Calculated properties

zinc-blende ZnS (F-43m), +1.6% biaxial strain in the (001) plane | PBEsol (remark: doubtful) | average in-plane normal stress (+ tensile, − compressive): 1.200 GPa